formula  symmetry  method  result
SrAg2SnSe3S  #1  HSE  high-frequency relative permittivity 6.75; refractive index 2.60; birefringence magnitude 0.312; below-gap reflectance 0.197; electronic polarisability 32.3 Å³ per formula unit
CdSbS2Cl  #62  r²SCAN  high-frequency relative permittivity 7.07; phonon contribution to the static permittivity 24.5; refractive index 2.66; birefringence magnitude 0.514; below-gap reflectance 0.206; electronic polarisability 19.1 Å³ per formula unit